transition-state theory on optB88-vdW//r²SCAN+rVV10 run on amorphous TiO₂ surface bearing 4.1 OH groups per nm², H2 adsorbed on a full inhibitor layer of bis(dimethylamino)dimethylsilane (bound by SiMe2(NMe2)2 + H* → SiC4H12N* + C2H7N; 2.0 per nm²), 10 Pa gas pressure, 1.46 nm² cell (remark: r2SCAN+rVV10 missed its lab check on layers' densities and losses; one patch of a glass that a learned potential made) finished: log10 of the equilibrium site occupancy (fraction of sites) by the intact molecule at 250 °C, neglecting reactions = -8.5
transition-state theory on r²SCAN+rVV10 run on clean W(110), Mo(CO)6 adsorbed on a full inhibitor layer of butyltrihydroxysilane (bound by Si(nBu)(OH)3 → SiC4H11O3* + ½ H2; 5.4 per nm²), less one molecule per cell,, 10 Pa gas pressure, 1.48 nm² cell (remark: not checked against measurements; the reference layer relaxed to a lower form; with estimated vibrations) finished: log10 of the equilibrium site occupancy (fraction of sites) by the intact molecule at 250 °C, neglecting reactions = -7.6
transition-state theory on rev-vdW-DF2//r²SCAN+rVV10 run on amorphous Al₂O₃ surface bearing 7.2 OH groups per nm², tetrakis(dimethylamido)molybdenum adsorbed on a full inhibitor layer of (dimethylamino)trimethylsilane (bound by SiMe3(NMe2) + H* → SiC3H9* + C2H7N; 2.7 per nm²), 10 Pa gas pressure, 1.11 nm² cell (remark: not checked against measurements; one patch of a glass that a learned potential made; the slab has a lower form; with estimated vibrations) finished: log10 of the equilibrium site occupancy (fraction of sites) by the intact molecule at 250 °C, neglecting reactions = -9.8
transition-state theory on r²SCAN+rVV10 run on methylated a-SiO₂ (SiOCH model) with 2.8 Si-CH₃ and 1.4 OH per nm², tetrakis(dimethylamido)hafnium adsorbed on a full inhibitor layer of acetic acid (bound by AcOH + OH* → C2H3O2* + H2O; 0.7 per nm²), 10 Pa gas pressure, 1.45 nm² cell (remark: not checked against measurements; one patch of a glass that a learned potential made; the slab may have a lower form; with estimated vibrations) finished: log10 of the equilibrium site occupancy (fraction of sites) by the intact molecule at 250 °C, neglecting reactions = -8.4
transition-state theory on r²SCAN+rVV10 run on amorphous Si3N4 with 4.3 NH2 and 4.3 NH per nm², tricarbonyl(trimethylenemethane)ruthenium adsorbed on a full inhibitor layer of acetylacetone (enol) (bound by Hacac + NH2* → C5H7O2* + NH3; 3.4 per nm²), 1.16 nm² cell, gas at 10 Pa (remark: not checked against measurements; one patch of a glass that a learned potential made; the slab has a lower form; with estimated vibrations) finished: log10 of the equilibrium site occupancy (fraction of sites) by the intact molecule at 250 °C, neglecting reactions = -9.8
transition-state theory on optB88-vdW//r²SCAN+rVV10 run on NH-terminated TiN(111) (a full NH monolayer on the sites of the next N layer), bis(ethylcyclopentadienyl)ruthenium adsorbed, 10 Pa gas pressure, 0.93 nm² cell (remark: not checked against measurements) finished: log10 of the equilibrium site occupancy (fraction of sites) by the intact molecule at 250 °C, neglecting reactions = -2.9
transition-state theory on rev-vdW-DF2//r²SCAN+rVV10 run on bare Ru(0001), tricarbonyl(1,3-cyclohexadiene)ruthenium adsorbed on a full inhibitor layer of butanal (bound by butanal → C4H7O* + ½ H2; 3.8 per nm²), less one molecule per cell,, 1.57 nm² cell, gas at 10 Pa (remark: not checked against measurements; it binds more strongly between the inhibitors; the inhibitors move aside, over an unknown barrier; with estimated vibrations) finished: log10 of the equilibrium site occupancy (fraction of sites) by the intact molecule at 250 °C, neglecting reactions = -11.7
transition-state theory on rev-vdW-DF2//r²SCAN+rVV10 run on amorphous HfO₂ surface bearing 6.7 OH groups per nm², tricarbonyl(trimethylenemethane)ruthenium adsorbed on a full inhibitor layer of trimethoxy(propyl)silane (bound by Si(nPr)(OMe)3 + H* → SiC5H13O2* + CH4O; 2.5 per nm²), less one molecule per cell,, 10 Pa gas pressure, 1.19 nm² cell (remark: not checked against measurements; one patch of a glass that a learned potential made; with estimated vibrations) finished: log10 of the equilibrium site occupancy (fraction of sites) by the intact molecule at 250 °C, neglecting reactions = -8.6